{"formula": "Na₂YScSe₄ (sodium yttrium scandium selenide)", "sg": "No. 10", "case": "S_Se (next to 3 Na, 2 Sc and 1 Y), with 4.17% sulfur", "xc": "LDA", "calculated widest gap near the Fermi level [eV]": 1.436, "calculated gap between filled and empty levels [eV]": 1.436}
{"formula": "intermetallic Zr₆MoAg", "sg": "No. 12", "case": "(1 0 0) facet, slab thickness = 4.7 Å", "xc": "HSE06", "work function [eV]": 3.8}
{"formula": "MgSiO3 post-perovskite", "sg": "Cmcm", "xc": "PBEsol", "lattice constant a [Å]": 2.692, "lattice constant b [Å]": 9.113, "lattice constant c [Å]": 6.668}
{"formula": "intermetallic Ag₂Cu₃In", "sg": "No. 156", "case": "neutral V_Cu (site 3 of 6), pure-element reservoirs, 48-atom supercell", "xc": "r2SCAN", "defect formation energy [eV]": 0.5}